Simulation summary

Q: What does optB88-vdW//rev-vdW-DF2 give for the reaction OH* → H* + O* on Al/Ru-terminated RuAl(110) (remark: not checked against measurements)?
A: The ΔE_rxn (species adsorbed separately) is -0.59 eV.

Q: What does RPBE//rev-vdW-DF2 give for scission of surface-bound CCHCO into surface-bound CHC and CO on Pt(111) (remark: not checked against measurements)?
A: The ΔE_rxn (species adsorbed separately) is 0.09 eV.

Q: What does rev-vdW-DF2//r²SCAN+rVV10 give for the reaction O-H* + O-ZnCl* → (O)2Zn* + HCl (later ligand exchange; following O-H* + ZnCl2 → O-ZnCl* + HCl; the grafted Zn is bonded to one O and one OH of the surface) on hydroxylated wurtzite ZnO(0001) bearing 5.6 bridging OH groups per nm² (1.08 nm² supercell) (remark: not checked against measurements; the polar slab has an unscreened field)?
A: The energy of reaction including desorption of the gaseous product is 2.61 eV, the E_rxn to the separated products, at the best site found is 2.55 eV, the ΔEr to the adsorbed state, before desorption is 2.24 eV and the desorption energy of the gas-phase product is 0.38 eV.

Q: What does RPBE//r²SCAN+rVV10 give for the ligand transfer F* + Ga(NMe2)3 → NMe2* + GaF(NMe2)2, which hands NMe2 to a top In atom (originally bonded to 6 F) on (01-12) surface of InF3 (1.17 nm² surface cell) (remark: not checked against measurements; a structure isn't fully relaxed; its electronic state is in doubt; the product has a lower form)?
A: The E_rxn, isolated reactants to isolated products is 0.92 eV and the product desorption energy is 1.29 eV.

Task: estimate the rev-vdW-DF2 result for O2* → 2 O* on EtCp-precovered Rh(211) (1.7 EtCp/nm²) (surface cell area 1.78 nm²) (remark: not checked against measurements; it may split as it lands).
Answer: ΔE_rxn (species adsorbed separately) -2.65 eV

Task: estimate the rev-vdW-DF2 on r²SCAN+rVV10 geometries result for the reaction Si-N + HBr → Si-Br + H-N of one molecule with one Si-N bond in H-containing amorphous SiOCN (11 at.% H, simulated as Si40O40N18C10H14) (3 typical bonds, averaged) (remark: the same calculation in r2SCAN+rVV10 missed its lab check on reaction energies; the glass is a bond-switching model; many such bonds gave no path; at some sites the attacked bond doesn't fully break).
Answer: product-state energy with the free molecule plus empty glass as the zero of energy (negative = more stable) 0.78 eV

Task: estimate the PBE0-D3(BJ) on r²SCAN+rVV10 geometries result for the reaction Si-Si + HBr → Si-Br + H-Si of one molecule with one Si-Si bond in hydrogenated amorphous silicon carbide (a-SiC:H, 42 at.% H, Si40C44H60 cell) (minimum over the sampled bonds of this type) (remark: the same calculation in r2SCAN+rVV10 missed its lab check on reaction energies; the glass is a bond-switching model).
Answer: product-state energy with the free molecule plus empty glass as the zero of energy (negative = more stable) -0.50 eV

Q: What does RPBE//r²SCAN+rVV10 give for the reaction O-VO(OiPr)2* → O-VO(OH)(OiPr)* + MeCH=CH2 (alkene elimination; following O-H* + VO(OiPr)3 → O-VO(OiPr)2* + iPrOH; the grafted V is bonded to one O of the surface) on SiO2(101) surface (α-cristobalite) bearing 4.9 OH/nm² as single silanols (1.63 nm² surface cell) (remark: not checked against measurements)?
A: The overall reaction energy, products separated is 0.59 eV, the reaction energy including product desorption, at the best site found is 0.36 eV, the reaction energy ΔE before by-product desorption, products adsorbed is 0.57 eV and the desorption energy of the gaseous product is 0.02 eV.

Q: What does HSE06-D3(BJ)//r²SCAN+rVV10 with a ωB97M-V cluster correction give for the etch step (*Ge)2GeBr2 → the surface without it + GeBr2(g) (GeBr2 leaving; once the site has reacted with 1 HBr) on (2×1) Ge(100) with one hydrogen atom chemisorbed on each atom of the surface dimers (1.28 nm² surface cell) (remark: r2SCAN+rVV10 missed its lab check on desorption)?
A: The ΔE for the reaction giving separated products is 2.91 eV.

Q: What does r²SCAN+rVV10 give for the reaction Si-O + CH3OH → Si-OCH3 + H-O of one molecule with one Si-O bond in amorphous HfSiO4 (mean over 3 typical bonds) (remark: this method missed its lab check on reaction energies; a learned potential made the glass; the search is unsure in glasses with a metal; at some sites the attacked bond doesn't fully break)?
A: The product-state energy with the free molecule plus empty glass as the zero of energy (negative = more stable) is 0.73 eV.

Q: What does rev-vdW-DF2 give for loss of H from SiH4* giving SiH3* + H* on Si-terminated MnP-type RhSi(011), axes b < a < c, pre-dosed with 15.2 Si per nm² (surface cell area 1.58 nm²) (remark: not checked against measurements)?
A: The ΔE_rxn (species adsorbed separately) is -0.92 eV.

Task: estimate the rev-vdW-DF2 result for the reaction H2* → 2 H* on Si-terminated Mo3Si(110) precovered with 17.7 H per nm² (surface cell area 1.35 nm²) (remark: not checked against measurements; an adsorbed state may be short-lived; the layer rearranges into a higher form than its reference, and a lower one may exist; the search may have missed a lower arrangement of the layer).
Answer: ΔE_rxn (species adsorbed separately) 0.20 eV

Q: What does rev-vdW-DF2 give for the reaction Ni(CO)* → Ni* + CO* on Ni/Si-terminated NiSi(010) (axes b < a < c) (remark: this method puts whole depositions too far uphill)?
A: The ΔE_rxn (species adsorbed separately) is 0.46 eV.

Q: What does rev-vdW-DF2 give for the reaction CH3CH2I* → C2H5* + I* on Ir(111) precovered with 7.8 Cl per nm² (1.03 nm² cell) (remark: not checked against measurements; the layer rearranges into a higher form than its reference, and a lower one may exist; the search may have missed a lower arrangement of the layer)?
A: The ΔE_rxn (species adsorbed separately) is -0.18 eV.

Q: What does HSE06-D3(BJ)//r²SCAN+rVV10 give for the etch step *AsH2 + *AsH → *As + AsH3(g) (AsH3 forming from AsH2 and a neighbouring AsH; once the site has reacted with 3 HF) on pristine GaAs(110) (1.35 nm² surface cell) (remark: not checked against measurements; the initial surface may have a lower form; the product's form varies between like surfaces; the reference surface relaxed to a lower form)?
A: The ΔE for the reaction giving separated products is 1.62 eV and the reaction energy with the products still on the surface, before desorption is 0.42 eV.

Q: What does optB88-vdW//rev-vdW-DF2 give for SiH4* + I* → SiH3* + HI* on Mo(110) predosed to 6.2 I per nm² (surface cell area 1.12 nm²) (remark: not checked against measurements; the layer rearranges into a higher form than its reference, and a lower one may exist; it may split as it lands; an adsorbed state may be short-lived)?
A: The ΔE_rxn (species adsorbed separately) is 1.04 eV.